First-principles data

HISS predicts that interstitial H in a non-crystalline Ga-Sn-Zn mixed oxide (Ga:Sn:Zn = 1:2:4 by moles of metal) (remark: a learned potential made the glass; not checked against measurements) has a between-site standard deviation of EOH − E_hydride (charge state -1, OH adjacent to two trapped electrons) of 0.47 eV. HISS predicts that interstitial H in a non-crystalline In-Sn-Zn mixed oxide (In:Sn:Zn = 4:1:1 by moles of metal) (remark: a learned potential made the glass; not checked against measurements; some of its traps are shallow in r2SCAN, and may ionise in a larger cell) has a between-site standard deviation of EOH − E_hydride (charge state -1, OH adjacent to two trapped electrons) of 0.60 eV.